DFT results

ordered AlSb0.5As0.5 [P-4m2], Cl_i, ordered alloy, under the most favorable growth conditions for the defect, Δμ_Cl = -2.31 eV relative to the elemental phase by r2SCAN+rVV10 with HSE06 band edges (remark: a lower state may be missing; not checked against measurements) → ΔEf(q = +1) with the Fermi energy at the VBM 2.30 eV, ΔEf(q = 0) with the Fermi energy at the VBM 3.16 eV, ΔEf(q = -1) with the Fermi energy at the VBM 3.43 eV, defect formation energy at mid-gap 2.77 eV
ordered Mg0.5Zn0.5Se [P-4m2], Ta_i, ordered alloy, under the most favorable growth conditions for the defect, Δμ_Ta = -0.11 eV relative to the elemental phase by r2SCAN+rVV10 with HSE06 band edges (remark: a lower state may be missing; not checked against measurements) → ΔEf(q = +2) with the Fermi energy at the VBM 0.65 eV, ΔEf(q = +1) with the Fermi energy at the VBM 2.68 eV, ΔEf(q = 0) with the Fermi energy at the VBM 5.24 eV, ΔEf(q = -1) with the Fermi energy at the VBM 8.19 eV, ΔEf(q = -2) with the Fermi energy at the VBM 11.38 eV, defect formation energy at mid-gap 3.59 eV
Al7BN8 [Cm], interstitial Co, an ordered alloy, in the growth that favours it most, with chemical potentials relative to the elements of 0 eV for Co by r2SCAN with HSE06 band edges (remark: a lower state may be missing; not checked against measurements) → ΔEf(q = +2) with the Fermi energy at the VBM -0.31 eV, ΔEf(q = +1) with the Fermi energy at the VBM 0.34 eV, ΔEf(q = 0) with the Fermi energy at the VBM 2.94 eV, ΔEf(q = -1) with the Fermi energy at the VBM 7.13 eV, defect formation energy at mid-gap 2.89 eV
rutile F2Mg, Au_i, at the chemical-potential limit giving the lowest formation energy, Δμ(Au) = 0 eV (elemental reference) by r2SCAN with HSE06 band edges (remark: a lower state may be missing; not checked against measurements) → ΔEf(q = +1) with the Fermi energy at the VBM 1.26 eV, ΔEf(q = 0) with the Fermi energy at the VBM 7.14 eV, ΔEf(q = -1) with the Fermi energy at the VBM 12.79 eV, defect formation energy at mid-gap 5.99 eV